First-principles data

MnNaRb2O4 (space group P2_1/m)
functional: r²SCAN+U shifted to the HSE06 gap
long-wavelength index of refraction: 1.76
ion-clamped dielectric constant: 3.11
refractive index n (λ = 589 nm): 1.81
double refraction at long wavelengths: 0.040
birefringence at 589 nm: 0.044
Abbe number: 22

Cs2KScSb2 (space group Ibam)
functional: r²SCAN+rVV10 shifted to the HSE06 gap
long-wavelength index of refraction: 2.49
ion-clamped dielectric constant: 6.19
refractive index n (λ = 589 nm): 3.03
double refraction at long wavelengths: 0.208
birefringence at 589 nm: 0.395
energy at which direct absorption first reaches 1 per micrometre: 1.81 eV

C16H14Br2N2 (space group P2_1/c)
functional: r²SCAN+rVV10 shifted to the HSE06 gap
long-wavelength index of refraction: 1.86
ion-clamped dielectric constant: 3.47
refractive index n (λ = 589 nm): 1.93
double refraction at long wavelengths: 0.527
birefringence at 589 nm: 0.624
Abbe number: 16

C22H18Ag4N4O8 (space group P-1)
functional: r²SCAN+rVV10 shifted to the HSE06 gap
long-wavelength index of refraction: 1.87
ion-clamped dielectric constant: 3.50
refractive index n (λ = 589 nm): 1.93
double refraction at long wavelengths: 0.308
birefringence at 589 nm: 0.362
Abbe number: 17

MoZrCeO6 (space group P4_2nm)
functional: r²SCAN+U shifted to the HSE06 gap
long-wavelength index of refraction: 2.40
ion-clamped dielectric constant: 5.77
refractive index n (λ = 589 nm): 2.72
double refraction at long wavelengths: 0.089
birefringence at 589 nm: 0.708
energy at which direct absorption first reaches 1 per micrometre: 1.70 eV

AlLaF6 (space group R-3m)
functional: r²SCAN shifted to the HSE06 gap
long-wavelength index of refraction: 1.51
ion-clamped dielectric constant: 2.27
refractive index n (λ = 589 nm): 1.51
double refraction at long wavelengths: 0.017
birefringence at 589 nm: 0.017
Abbe number: 120

BeZnTe2 (space group Pmn2_1)
functional: r²SCAN+rVV10 shifted to the HSE06 gap
long-wavelength index of refraction: 2.68
ion-clamped dielectric constant: 7.17
refractive index n (λ = 589 nm): 2.87
double refraction at long wavelengths: 0.033
birefringence at 589 nm: 0.043
energy at which direct absorption first reaches 1 per micrometre: 3.35 eV

MnAlCrO4 (space group Imma)
functional: r²SCAN+U shifted to the HSE06 gap
long-wavelength index of refraction: 1.96
ion-clamped dielectric constant: 3.84
refractive index n (λ = 589 nm): 2.00
double refraction at long wavelengths: 0.042
birefringence at 589 nm: 0.046
Abbe number: 33